Simulation summary

WTiSe3Te (P3m1, #156) | rVV10 | volume: 23 Å³/atom
CsNaH4N2 (Pm, #6) | AFQMC | cohesive energy: 2.980 eV/atom
titanium zinc antimonide TiZn2Sb (P4/mmm, #123) | PET-OMAD-S (machine-learned potential) | elastic constant C44: 46.16 GPa | Poisson's ratio (Hill average): 0.303 | longitudinal speed of sound in a polycrystal: 4.591 km/s | transverse speed of sound in a polycrystal: 2.442 km/s | elastic Debye temperature: 317.8 K
intermetallic HfSc3Ta4Ga4 (I4mm, #107) | DFT (r2SCAN) | density: 9.497 g/cm³ | mean distance to the nearest neighbour: 2.804 Å | lattice constant a: 5.555 Å | lattice constant c: 14.91 Å | mean distance from Sc to its 9 nearest neighbours: 3.015 Å | mean distance from Hf to its 9 nearest neighbours: 2.988 Å